Simulation summary

formula, space group, system, functional, result
Ba3AlN3, P21/c, "temperature: 900, bands: hse06, carriers: holes, doping: 19", "AMSET without the carriers' screening of phonons (r²SCAN's bands fitted to HSE06's, with spin-orbit coupling)", Seebeck coefficient with 10¹⁹ holes per cm³ at 900 K by AMSET 543 μV/K; peak power factor with holes at 900 K by AMSET 2.5 μW/(cm K²); peak power factor with holes at 900 K by AMSET along the best axis 3.8 μW/(cm K²); ratio of the best axis's peak power factor with holes at 900 K by AMSET to the worst axis's at that doping 2.4; peak figure of merit with holes at 900 K for an assumed lattice 0.21
Ba1 Bi2 Mg2, "P-3m1, trigonal", "temperature: 900, bands: hse06, carriers: holes, doping: 19", "AMSET without the carriers' screening of phonons (r²SCAN's bands fitted to HSE06's, with spin-orbit coupling)", Seebeck coefficient with 10¹⁹ holes per cm³ at 900 K by AMSET 318 μV/K; peak power factor with holes at 900 K by AMSET 14.7 μW/(cm K²); peak power factor with holes at 900 K by AMSET along the best axis 15.5 μW/(cm K²); ratio of the best axis's peak power factor with holes at 900 K by AMSET to the worst axis's at that doping 1.1; peak figure of merit with holes at 900 K for an assumed lattice 0.76
LiGa6Si, Cmce, "temperature: 900, bands: hse06, carriers: holes, doping: 19", "AMSET without the carriers' screening of phonons (r²SCAN's bands fitted to HSE06's, with spin-orbit coupling)", Seebeck coefficient with 10¹⁹ holes per cm³ at 900 K by AMSET 434 μV/K; peak power factor with holes at 900 K by AMSET 34.8 μW/(cm K²); peak power factor with holes at 900 K by AMSET along the best axis 51.9 μW/(cm K²); ratio of the best axis's peak power factor with holes at 900 K by AMSET to the worst axis's at that doping 7.1; peak figure of merit with holes at 900 K for an assumed lattice 1.50
Ba1 P1 Te3, "P2₁/c, monoclinic", "temperature: 900, bands: hse06, carriers: holes, doping: 19", "AMSET without the carriers' screening of phonons (r²SCAN's bands fitted to HSE06's, with spin-orbit coupling)", Seebeck coefficient with 10¹⁹ holes per cm³ at 900 K by AMSET 515 μV/K; peak power factor with holes at 900 K by AMSET 1.3 μW/(cm K²); peak power factor with holes at 900 K by AMSET along the best axis 1.5 μW/(cm K²); ratio of the best axis's peak power factor with holes at 900 K by AMSET to the worst axis's at that doping 1.6; peak figure of merit with holes at 900 K for an assumed lattice 0.11
Ag1 Cu2 Sc3 Se6, "P31m, trigonal", "temperature: 900, bands: hse06, carriers: holes, doping: 19", "AMSET without the carriers' screening of phonons (r²SCAN's bands fitted to HSE06's, with spin-orbit coupling)", Seebeck coefficient with 10¹⁹ holes per cm³ at 900 K by AMSET 470 μV/K; peak power factor with holes at 900 K by AMSET 18.6 μW/(cm K²); peak power factor with holes at 900 K by AMSET along the best axis 20.4 μW/(cm K²); ratio of the best axis's peak power factor with holes at 900 K by AMSET to the worst axis's at that doping 1.2; peak figure of merit with holes at 900 K for an assumed lattice 0.87
Ge1 Sn1 Te2, "R3m, rhombohedral", -, "AMSET without the carriers' screening of phonons (r²SCAN's bands fitted to HSE06's, with spin-orbit coupling)", Seebeck coefficient with 10¹⁹ holes per cm³ at 900 K by AMSET 350 μV/K; rate at which polar phonons scatter holes in the pure crystal at 900 K 69.1 per ps; share of polar phonons in the pure crystal's scattering of holes at 900 K 56 %; conductivity with 10¹⁹ holes per cm³ at 900 K by AMSET 99 S/cm
Bi1 K1 Mg1, "P4/nmm, tetragonal", "temperature: 900, bands: hse06, carriers: holes, doping: 19", "AMSET without the carriers' screening of phonons (r²SCAN's bands fitted to HSE06's, with spin-orbit coupling)", Seebeck coefficient with 10¹⁹ holes per cm³ at 900 K by AMSET 302 μV/K; peak power factor with holes at 900 K by AMSET 8.3 μW/(cm K²); peak power factor with holes at 900 K by AMSET along the best axis 11.0 μW/(cm K²); ratio of the best axis's peak power factor with holes at 900 K by AMSET to the worst axis's at that doping 5.2; peak figure of merit with holes at 900 K for an assumed lattice 0.41
Cu1 Ir4 Li3 Si4 Ti4, "P-43m, cubic", "temperature: 900, bands: hse06, carriers: holes, doping: 19", "AMSET without the carriers' screening of phonons (r²SCAN's bands fitted to HSE06's, with spin-orbit coupling)", Seebeck coefficient with 10¹⁹ holes per cm³ at 900 K by AMSET 504 μV/K; peak power factor with holes at 900 K by AMSET 23.3 μW/(cm K²); peak power factor with holes at 900 K by AMSET along the best axis 23.3 μW/(cm K²); ratio of the best axis's peak power factor with holes at 900 K by AMSET to the worst axis's at that doping 1.0; peak figure of merit with holes at 900 K for an assumed lattice 1.02
In1 La3 Po6, "Cmc2₁, orthorhombic", "temperature: 900, bands: hse06, carriers: holes, doping: 19", "AMSET without the carriers' screening of phonons (r²SCAN's bands fitted to HSE06's, with spin-orbit coupling)", Seebeck coefficient with 10¹⁹ holes per cm³ at 900 K by AMSET 331 μV/K; peak power factor with holes at 900 K by AMSET 7.2 μW/(cm K²); peak power factor with holes at 900 K by AMSET along the best axis 10.8 μW/(cm K²); ratio of the best axis's peak power factor with holes at 900 K by AMSET to the worst axis's at that doping 2.1; peak figure of merit with holes at 900 K for an assumed lattice 0.51
Au3 Bi2 La3 Sb2, "I2₁3, cubic", "temperature: 900, bands: hse06, carriers: holes, doping: 19", "AMSET without the carriers' screening of phonons (r²SCAN's bands fitted to HSE06's, with spin-orbit coupling)", Seebeck coefficient with 10¹⁹ holes per cm³ at 900 K by AMSET 79 μV/K; peak power factor with holes at 900 K by AMSET 44.1 μW/(cm K²); peak power factor with holes at 900 K by AMSET along the best axis 44.1 μW/(cm K²); ratio of the best axis's peak power factor with holes at 900 K by AMSET to the worst axis's at that doping 1.0; peak figure of merit with holes at 900 K for an assumed lattice 1.70
Ge1 Hf1 Ir1 Li2 Rh1 Si1 Ti1, "R3m, rhombohedral", "temperature: 900, bands: hse06, carriers: holes, doping: 19", "AMSET without the carriers' screening of phonons (r²SCAN's bands fitted to HSE06's, with spin-orbit coupling)", Seebeck coefficient with 10¹⁹ holes per cm³ at 900 K by AMSET 638 μV/K; peak power factor with holes at 900 K by AMSET 62.7 μW/(cm K²); peak power factor with holes at 900 K by AMSET along the best axis 63.3 μW/(cm K²); ratio of the best axis's peak power factor with holes at 900 K by AMSET to the worst axis's at that doping 1.0; peak figure of merit with holes at 900 K for an assumed lattice 2.47
Ag2 Au2 Se4 Si1, "C2, monoclinic", "temperature: 900, bands: hse06, carriers: holes, doping: 19", "AMSET without the carriers' screening of phonons (r²SCAN's bands fitted to HSE06's, with spin-orbit coupling)", Seebeck coefficient with 10¹⁹ holes per cm³ at 900 K by AMSET 372 μV/K; peak power factor with holes at 900 K by AMSET 6.9 μW/(cm K²); peak power factor with holes at 900 K by AMSET along the best axis 13.0 μW/(cm K²); ratio of the best axis's peak power factor with holes at 900 K by AMSET to the worst axis's at that doping 6.0; peak figure of merit with holes at 900 K for an assumed lattice 0.49
Ga5 P1 Sb4, "I-4, tetragonal", "temperature: 900, bands: hse06, carriers: holes, doping: 19", "AMSET without the carriers' screening of phonons (r²SCAN's bands fitted to HSE06's, with spin-orbit coupling)", Seebeck coefficient with 10¹⁹ holes per cm³ at 900 K by AMSET 392 μV/K; peak power factor with holes at 900 K by AMSET 62.2 μW/(cm K²); peak power factor with holes at 900 K by AMSET along the best axis 62.3 μW/(cm K²); ratio of the best axis's peak power factor with holes at 900 K by AMSET to the worst axis's at that doping 1.0; peak figure of merit with holes at 900 K for an assumed lattice 2.06
Ga2 Se5, "C2, monoclinic", "temperature: 900, bands: hse06, carriers: holes, doping: 19", "AMSET without the carriers' screening of phonons (r²SCAN's bands fitted to HSE06's, with spin-orbit coupling)", Seebeck coefficient with 10¹⁹ holes per cm³ at 900 K by AMSET 478 μV/K; peak power factor with holes at 900 K by AMSET 3.6 μW/(cm K²); peak power factor with holes at 900 K by AMSET along the best axis 9.3 μW/(cm K²); ratio of the best axis's peak power factor with holes at 900 K by AMSET to the worst axis's at that doping 13.7; peak figure of merit with holes at 900 K for an assumed lattice 0.28
Cu2 Mo1 O4, "P2/c, monoclinic", "temperature: 900, bands: hse06, carriers: holes, doping: 19", "AMSET without the carriers' screening of phonons (r²SCAN's bands fitted to HSE06's, with spin-orbit coupling)", Seebeck coefficient with 10¹⁹ holes per cm³ at 900 K by AMSET 639 μV/K; peak power factor with holes at 900 K by AMSET 9.2 μW/(cm K²); peak power factor with holes at 900 K by AMSET along the best axis 16.9 μW/(cm K²); ratio of the best axis's peak power factor with holes at 900 K by AMSET to the worst axis's at that doping 6.7; peak figure of merit with holes at 900 K for an assumed lattice 0.68
Bi1 Cu3 La3 Sb3, "R3c, rhombohedral", "temperature: 900, bands: hse06, carriers: holes, doping: 19", "AMSET without the carriers' screening of phonons (r²SCAN's bands fitted to HSE06's, with spin-orbit coupling)", Seebeck coefficient with 10¹⁹ holes per cm³ at 900 K by AMSET -19 μV/K; peak power factor with holes at 900 K by AMSET 58.2 μW/(cm K²); peak power factor with holes at 900 K by AMSET along the best axis 67.4 μW/(cm K²); ratio of the best axis's peak power factor with holes at 900 K by AMSET to the worst axis's at that doping 1.3; peak figure of merit with holes at 900 K for an assumed lattice 1.56
Ge1 Te3 Y1, "Cmc2₁, orthorhombic", "temperature: 900, bands: hse06, carriers: holes, doping: 19", "AMSET without the carriers' screening of phonons (r²SCAN's bands fitted to HSE06's, with spin-orbit coupling)", Seebeck coefficient with 10¹⁹ holes per cm³ at 900 K by AMSET 410 μV/K; peak power factor with holes at 900 K by AMSET 10.9 μW/(cm K²); peak power factor with holes at 900 K by AMSET along the best axis 13.7 μW/(cm K²); ratio of the best axis's peak power factor with holes at 900 K by AMSET to the worst axis's at that doping 2.2; peak figure of merit with holes at 900 K for an assumed lattice 0.73
Cu1 Ga1 Hg1 Te4 Zn1, "I-4, tetragonal", "temperature: 900, bands: hse06, carriers: holes, doping: 19", "AMSET without the carriers' screening of phonons (r²SCAN's bands fitted to HSE06's, with spin-orbit coupling)", Seebeck coefficient with 10¹⁹ holes per cm³ at 900 K by AMSET 400 μV/K; peak power factor with holes at 900 K by AMSET 22.1 μW/(cm K²); peak power factor with holes at 900 K by AMSET along the best axis 22.8 μW/(cm K²); ratio of the best axis's peak power factor with holes at 900 K by AMSET to the worst axis's at that doping 1.1; peak figure of merit with holes at 900 K for an assumed lattice 1.03
In4 S3, "C2/m, monoclinic", "temperature: 900, bands: hse06, carriers: holes, doping: 19", "AMSET without the carriers' screening of phonons (r²SCAN's bands fitted to HSE06's, with spin-orbit coupling)", Seebeck coefficient with 10¹⁹ holes per cm³ at 900 K by AMSET 521 μV/K; peak power factor with holes at 900 K by AMSET 0.5 μW/(cm K²); peak power factor with holes at 900 K by AMSET along the best axis 0.6 μW/(cm K²); ratio of the best axis's peak power factor with holes at 900 K by AMSET to the worst axis's at that doping 2.7; peak figure of merit with holes at 900 K for an assumed lattice 0.04
zinc monoarsenide, "Pbca, orthorhombic", "temperature: 900, bands: hse06, carriers: holes, doping: 19", "AMSET without the carriers' screening of phonons (r²SCAN's bands fitted to HSE06's, with spin-orbit coupling)", Seebeck coefficient with 10¹⁹ holes per cm³ at 900 K by AMSET 371 μV/K; peak power factor with holes at 900 K by AMSET 32.0 μW/(cm K²); peak power factor with holes at 900 K by AMSET along the best axis 39.0 μW/(cm K²); ratio of the best axis's peak power factor with holes at 900 K by AMSET to the worst axis's at that doping 1.6; peak figure of merit with holes at 900 K for an assumed lattice 1.39
Mg2 Sb2 Te5, "P-3m1, trigonal", "temperature: 900, bands: hse06, carriers: holes, doping: 19", "AMSET without the carriers' screening of phonons (r²SCAN's bands fitted to HSE06's, with spin-orbit coupling)", Seebeck coefficient with 10¹⁹ holes per cm³ at 900 K by AMSET 433 μV/K; peak power factor with holes at 900 K by AMSET 11.8 μW/(cm K²); peak power factor with holes at 900 K by AMSET along the best axis 16.8 μW/(cm K²); ratio of the best axis's peak power factor with holes at 900 K by AMSET to the worst axis's at that doping 9.1; peak figure of merit with holes at 900 K for an assumed lattice 0.59
Ag2 Be1 Ge1 Te4, "I-4, tetragonal", "temperature: 900, bands: hse06, carriers: holes, doping: 19", "AMSET without the carriers' screening of phonons (r²SCAN's bands fitted to HSE06's, with spin-orbit coupling)", Seebeck coefficient with 10¹⁹ holes per cm³ at 900 K by AMSET 404 μV/K
Ge1 Mg2 Te4, "Pnma, orthorhombic", "temperature: 900, bands: hse06, carriers: holes, doping: 19", "AMSET without the carriers' screening of phonons (r²SCAN's bands fitted to HSE06's, with spin-orbit coupling)", Seebeck coefficient with 10¹⁹ holes per cm³ at 900 K by AMSET 450 μV/K; peak power factor with holes at 900 K by AMSET 6.2 μW/(cm K²); peak power factor with holes at 900 K by AMSET along the best axis 9.1 μW/(cm K²); ratio of the best axis's peak power factor with holes at 900 K by AMSET to the worst axis's at that doping 2.4; peak figure of merit with holes at 900 K for an assumed lattice 0.45
Ca3Sb2, Pnma, "temperature: 900, bands: hse06, carriers: holes, doping: 19", "AMSET without the carriers' screening of phonons (r²SCAN's bands fitted to HSE06's, with spin-orbit coupling)", Seebeck coefficient with 10¹⁹ holes per cm³ at 900 K by AMSET 518 μV/K; peak power factor with holes at 900 K by AMSET 2.9 μW/(cm K²); peak power factor with holes at 900 K by AMSET along the best axis 4.1 μW/(cm K²); ratio of the best axis's peak power factor with holes at 900 K by AMSET to the worst axis's at that doping 2.5; peak figure of merit with holes at 900 K for an assumed lattice 0.23
Bi1 Ge1 Te3, "Cmc2₁, orthorhombic", "temperature: 900, bands: hse06, carriers: holes, doping: 19", "AMSET without the carriers' screening of phonons (r²SCAN's bands fitted to HSE06's, with spin-orbit coupling)", Seebeck coefficient with 10¹⁹ holes per cm³ at 900 K by AMSET 96 μV/K; peak power factor with holes at 900 K by AMSET 8.6 μW/(cm K²); peak power factor with holes at 900 K by AMSET along the best axis 11.8 μW/(cm K²); ratio of the best axis's peak power factor with holes at 900 K by AMSET to the worst axis's at that doping 3.2; peak figure of merit with holes at 900 K for an assumed lattice 0.51
Li2HfTiIr2GeSi, R3m, "temperature: 900, bands: hse06, carriers: holes, doping: 19", "AMSET without the carriers' screening of phonons (r²SCAN's bands fitted to HSE06's, with spin-orbit coupling)", Seebeck coefficient with 10¹⁹ holes per cm³ at 900 K by AMSET 605 μV/K; peak power factor with holes at 900 K by AMSET 58.6 μW/(cm K²); peak power factor with holes at 900 K by AMSET along the best axis 59.5 μW/(cm K²); ratio of the best axis's peak power factor with holes at 900 K by AMSET to the worst axis's at that doping 1.0; peak figure of merit with holes at 900 K for an assumed lattice 2.14
Pt1 Si1 Ti1, "F-43m, cubic", "temperature: 900, bands: hse06, carriers: holes, doping: 19", "AMSET without the carriers' screening of phonons (r²SCAN's bands fitted to HSE06's, with spin-orbit coupling)", Seebeck coefficient with 10¹⁹ holes per cm³ at 900 K by AMSET 578 μV/K; peak power factor with holes at 900 K by AMSET 53.0 μW/(cm K²); peak power factor with holes at 900 K by AMSET along the best axis 53.0 μW/(cm K²); ratio of the best axis's peak power factor with holes at 900 K by AMSET to the worst axis's at that doping 1.0; peak figure of merit with holes at 900 K for an assumed lattice 1.98
Ag2ZnGeS4, P-42m, "temperature: 900, bands: hse06, carriers: holes, doping: 19", "AMSET without the carriers' screening of phonons (r²SCAN's bands fitted to HSE06's, with spin-orbit coupling)", Seebeck coefficient with 10¹⁹ holes per cm³ at 900 K by AMSET 585 μV/K; peak power factor with holes at 900 K by AMSET 10.7 μW/(cm K²); peak power factor with holes at 900 K by AMSET along the best axis 11.9 μW/(cm K²); ratio of the best axis's peak power factor with holes at 900 K by AMSET to the worst axis's at that doping 1.4; peak figure of merit with holes at 900 K for an assumed lattice 0.72